{"formula": "Hf3TiP4", "case": "(11-20) film, about 7 Å thick", "xc": "HSE06", "N(E) within ~0.2 eV of EF [states/eV per atom]": 0.433}
{"formula": "TaNb2Ag6", "sg": "R-3m", "xc": "r2SCAN", "V/N [Å^3/atom]": 17.1}
{"formula": "SrCaGe", "sg": "P4/nmm, tetragonal", "xc": "PBEsol", "formation enthalpy [eV atom⁻¹]": -0.59}
{"formula": "Rb2PBr5", "case": "(100) film, about 12 Å thick (on the ordered crystal's own axes)", "xc": "HLE17", "electron affinity (EA) [eV]": 4.70}
{"formula": "CrN2", "sg": "P63/mmc, hexagonal", "case": "Nb dopant on a Cr site, 1 in every 18 substituted", "xc": "revTPSS", "remark": "doubtful: it includes the strain energy of another functional's geometry", "substitution energy E_sub [eV]": 0.29}
{"formula": "Fe3Al", "sg": "Fm-3m", "case": "Ga substituting for Fe (next to 8 Fe), 8.33% Ga", "xc": "MS-PBEl", "N(E) within ~0.4 eV of EF [states/eV per atom]": 0.805, "degree of spin polarisation around EF [%]": -45.61, "net spin magnetisation per cell [μ_B]": 24.86, "largest atomic spin magnetic moment [μ_B]": 2.557}
{"formula": "Sr2Cu", "sg": "I4/mcm, tetragonal", "case": "(101) facet, 12.9 Å slab", "xc": "PET-MAD-S 1.6 (machine-learned potential)", "surface formation energy [J m-2]": 0.41}
{"formula": "BiSbSeTe2", "sg": "Cm, monoclinic", "case": "atomically thin sheet, number of layers: 2", "xc": "vdW-DF", "remark": "doubtful", "ionization potential (IP) [eV]": 4.97}
{"formula": "Ti3Mo2Si3", "sg": "Amm2, orthorhombic", "case": "neutral Si monovacancy (site 3 of 4), calculated in a cell of 32 atoms", "xc": "PBEsol", "N(E) within ~0.4 eV of EF [states/eV per atom]": 0.790}
{"formula": "Rb2Pd3S4", "sg": "Fddd, orthorhombic", "case": "(010) facet, 8.0 Å slab", "xc": "r2SCAN+rVV10", "remark": "doubtful: it includes the strain energy of another functional's geometry", "surface formation energy [J m-2]": 1.00}
{"formula": "InCoF6", "sg": "R-3, rhombohedral", "case": "neutral Co-on-In antisite, calculated in a cell of 32 atoms", "xc": "r2SCAN", "average outward movement of the atoms coordinating the defect site [Å]": -0.149, "largest host-atom relaxation distance [Å]": 0.200}
{"formula": "Ca2GeS4", "sg": "Fddd, orthorhombic", "xc": "r2SCAN", "calculated band gap [eV]": 2.46}
{"formula": "Hf3VS2Se6", "sg": "Cm, monoclinic", "case": "atomically thin sheet, 1L nanosheet", "xc": "HISS", "magnetization M [μB per atom]": 0.08}
{"formula": "CuPdAu7", "sg": "P312", "xc": "PBEsol", "N(E) within ~0.4 eV of EF [states/eV per atom]": 0.323, "energy of mixing ΔE_mix (reference states: Pd2Au7 and Cu2Au7, both in space group P-31m) [meV per atom]": -4.655}
{"formula": "InVSe2", "sg": "P-6m2, hexagonal", "xc": "PET-OMAD-S (machine-learned potential)", "remark": "without LO-TO splitting", "top zone-centre optical mode [cm⁻¹]": 375}
{"formula": "RbAuCdS2", "sg": "Pcca", "case": "(001) surface, 3.5 Å film", "xc": "r2SCAN", "ionization potential (IP) [eV]": 5.07}